Simulation summary

## (100)-oriented Ti₄Mo₃ surface in C2/m, No. 12, 9.5 Å film
EAM (force field) results
surface energy: 1.96 J/m²

## (010)-oriented LaNi₂Al₅ surface in Immm, No. 71, 17.5 Å film
PBEsol results
surface energy: 1.71 J/m²

## (001)-oriented Hf₂O surface in Pnnm, No. 58, 7.9 Å film
r2SCAN results
surface energy: 2.03 J/m²

## (10-10)-oriented Fe₅Sn surface in P-3m1, No. 164, 14.2 Å film
r2SCAN results
surface energy: 2.07 J/m²

## LaZrCu in Cmcm, (100) surface, 10.1 Å film
PBEsol results
surface energy: 1.22 J/m²

## (001)-oriented RhCo₄ surface in I4/mmm, No. 139, 8.7 Å film
LDA results
remark: doubtful: it includes the strain energy of another functional's geometry
surface energy: 3.48 J/m²

## (11-20)-oriented ordered Mg₀.₂Cd₀.₈S₀.₄Te₀.₆ surface in R3m, No. 160, 4.4 Å film
PBEsol results
surface energy: 0.24 J/m²

## WMo10 in C2/m, (100) surface, 9.5 Å film
HSE06 results
remark: doubtful: it includes the strain energy of another functional's geometry
surface energy: 3.51 J/m²

## (100)-oriented BaBiS₂F surface in P4/nmm, No. 129, 6.3 Å film
r2SCAN+SOC results
remark: doubtful: this method may have relaxed the cell to another structure than the given one
surface energy: 0.63 J/m²

## Ni3Ga2Al in P-3m1, (10-10) surface, 10.5 Å film
HSEsol results
remark: doubtful: it includes the strain energy of another functional's geometry
surface energy: 1.97 J/m²

## (10-10)-oriented MgPtSn surface in P-62m, No. 189, 10.7 Å film
PET-OMat-S (machine-learned potential) results
surface energy: 1.00 J/m²

## (010)-oriented BaAg₂HfSe₄ surface in I222, No. 23, 11.4 Å film
HSE06 results
surface energy: 0.13 J/m²

## MoAl2 in Cmcm, (001) surface, 9.2 Å film
PBEsol results
surface energy: 2.41 J/m²

## BaYNO in Pca21, (100) surface, 7.1 Å film
r2SCAN results
surface energy: 0.86 J/m²

## (110)-oriented FeNi₅ surface in Pmmm, No. 47, 4.0 Å film
PET-OMat-S (machine-learned potential) results
surface energy: 2.01 J/m²

## (110)-oriented PtCuAl surface in F-43m, No. 216, 10.2 Å film
LDA results
remark: doubtful: it includes the strain energy of another functional's geometry
surface energy: 1.45 J/m²

## (110)-oriented cubic potassium hexafluorogermanate surface, 11.6 Å film
r2SCAN results
surface energy: 0.20 J/m²

## (001)-oriented Ti₂MoGe₂Si₄ surface in C222, No. 21, 6.5 Å film
HSE06 results
remark: doubtful: it includes the strain energy of another functional's geometry
surface energy: 2.25 J/m²

## (110)-oriented Co₄Pt surface in I4/m, No. 87, 12.0 Å film
r2SCAN results
remark: doubtful: it includes the strain energy of another functional's geometry
surface energy: 2.46 J/m²

## (010)-oriented MgCoAs surface in Pnma, No. 62, 9.8 Å film
r2SCAN results
surface energy: 1.24 J/m²

## (001)-oriented CaMgAuAl surface in C2/m, No. 12, 7.6 Å film
r2SCAN results
surface energy: 0.98 J/m²

## (001)-oriented Ni₂PtF₈ surface in C2/m, No. 12, 8.3 Å film
PBEsol results
remark: not the ground state
surface energy: 0.11 J/m²

## (100)-oriented cadmium selenide surface in Pmmn, No. 59, 8.6 Å film
PBEsol results
surface energy: 0.30 J/m²

## (11-20)-oriented Ca₂NiCu surface in R3m, No. 160, 4.0 Å film
r2SCAN results
surface energy: 0.87 J/m²